We ran r²SCAN on an ordered alloy with B on 1 of 8 Al sites in AlN (P63mc) (wurtzite structure, neutral Al7BN8 cell of symmetry P3m1, in tension along [0001], other stresses relaxed) (remark: not checked against measurements; the structure may change to another form before the highest stress; earlier instabilities weren't tested) and found that its engineering tensile strain at the peak stress is 19.1 % and its change in the ideal tensile strength from the pure host's is -20.3 %.
We ran RPBE on CoAl (Pm-3m) (in tension along [221], other stresses relaxed) (remark: not checked against measurements; in r2SCAN an instability sets in before the peak) and found that its engineering tensile strain at the peak stress is 22.5 %.
When NiSi2 (Fm-3m) (fluorite-type structure, in tension along [110], other stresses relaxed) is calculated with r²SCAN (remark: not checked against measurements; in r2SCAN an instability sets in before the peak), the engineering tensile strain at the peak stress is 22.5 %.
We ran RPBE on InAs (indium(III) arsenide) (F-43m, No. 216) (in tension along [211], other stresses relaxed) (remark: not checked against measurements) and found that its engineering tensile strain at the peak stress is 17.5 %.
When WSe2 (P63/mmc) (2H polytype, in tension along [0001], other stresses relaxed) is calculated with rev-vdW-DF2 (remark: not checked against measurements), the engineering tensile strain at the peak stress is 11.9 %.